Ca3SbP (Pm-3m) by DD-RSH-CAM with spin-orbit coupling → calculated lowest direct band-to-band transition energy minus band gap in DD-RSH-CAM 0.00 eV
enargite-type Cu3PS4 by HSE06 → calculated energy band gap 2.26 eV